Calculated properties

Task: estimate the rev-vdW-DF2 result for an adlayer of atomic Sc on Sc/Si-terminated ScSi(010) (axes c < a < b) (1.16 nm² cell) (remark: not checked against measurements).
Answer: adlayer formation energy per adsorbate at 0.9/nm², with bulk Sc as the reference state 1.38 eV and adlayer formation energy per adsorbate at 6.9/nm², with bulk Sc as the reference state 0.21 eV

Task: estimate the RPBE//rev-vdW-DF2 result for an adlayer of atomic O on Mo/N-terminated β-Mo2N(001) (1.08 nm² cell) (remark: not checked against measurements; the surface itself rearranges).
Answer: E_f per adsorbate at 13.0 nm⁻² (average, referenced to O2(g)) -2.44 eV

Task: estimate the RPBE//rev-vdW-DF2 result for CH adsorbed on Al/Ir-terminated IrAl(110) (1.02 nm² cell) (remark: not checked against measurements; the surface itself rearranges).
Answer: average formation energy per adsorbate at a coverage of 7.8 nm⁻², relative to gas-phase CH4 and H2 2.17 eV, average formation energy per adsorbate at a coverage of 9.8 nm⁻², relative to gas-phase CH4 and H2 2.33 eV and average formation energy per adsorbate at a coverage of 10.8 nm⁻², relative to gas-phase CH4 and H2 2.42 eV

Q: What does RPBE//rev-vdW-DF2 give for atomic Cl adlayer on Si-terminated Mo5Si3(110) (1.01 nm² cell) (remark: not checked against measurements; the surface itself rearranges; at best metastable in rev-vdW-DF2)?
A: The E_f per adsorbate at 10.9 nm⁻² (average, referenced to Cl2(g)) is -1.12 eV.

Task: estimate the rev-vdW-DF2 result for an adlayer of atomic W on W(110) (1.14 nm² cell) (remark: not checked against measurements).
Answer: adlayer formation energy per adsorbate at 0.9/nm², with bulk W as the reference state 1.30 eV and adlayer formation energy per adsorbate at 14.1/nm², with bulk W as the reference state 0.01 eV

Task: estimate the r2SCAN+rVV10//rev-vdW-DF2 result for the N(CH3)2* adlayer on Mo–Si-terminated tetragonal MoSi2(110) (1.25 nm² cell) (remark: not checked against measurements).
Answer: adlayer energy of formation normalized per adsorbate, 5.6 adsorbates per nm², reference gases CH4, NH3 and H2 1.86 eV

Q: What does r2SCAN+rVV10//rev-vdW-DF2 give for an adlayer of atomic Al on Al-terminated γ-TiAl(110) (1.37 nm² cell) (remark: not checked against measurements; lies above a mixture of thinner and denser layers in rev-vdW-DF2; the slab's lower magnetic state isn't used)?
A: The adlayer formation energy per adsorbate at 2.2/nm², with bulk Al as the reference state is -0.05 eV, the adlayer formation energy per adsorbate at 4.4/nm², with bulk Al as the reference state is -0.06 eV, the adlayer formation energy per adsorbate at 6.6/nm², with bulk Al as the reference state is -0.07 eV, the adlayer formation energy per adsorbate at 13.1/nm², with bulk Al as the reference state is -0.10 eV and the adlayer formation energy per adsorbate at 15.3/nm², with bulk Al as the reference state is -0.10 eV.

Task: estimate the rev-vdW-DF2 result for an adlayer of atomic F on Ru(0001) (1.02 nm² cell).
Answer: E_f per adsorbate at 1.0 nm⁻² (average, referenced to F2(g)) -3.10 eV, E_f per adsorbate at 3.9 nm⁻² (average, referenced to F2(g)) -3.09 eV, E_f per adsorbate at 5.9 nm⁻² (average, referenced to F2(g)) -3.09 eV, E_f per adsorbate at 7.9 nm⁻² (average, referenced to F2(g)) -3.06 eV, E_f per adsorbate at 9.8 nm⁻² (average, referenced to F2(g)) -2.99 eV and E_f per adsorbate at 11.8 nm⁻² (average, referenced to F2(g)) -2.91 eV